Simulation summary

Na3CrH6 (C2/m) by HSE06 => conduction-band effective mass 0.66 m₀